Computed values

With r2SCAN+U+rVV10, we obtain for Rb$_{2}$CuBrCl$_{3}$ (Aea2) a theoretical band-gap energy of 1.14 eV.
Calculations on BSF (P21/m) with DFT-HSE06 yield a theoretical band-gap energy of 4.08 eV.
Calculations on La3MnC3 (Cmcm) with DFT-r2SCAN yield a theoretical band-gap energy of 0.00 eV.
Calculations on KAgS$_{2}$ (C2/c) with r2SCAN+rVV10 yield a theoretical band-gap energy of 1.49 eV.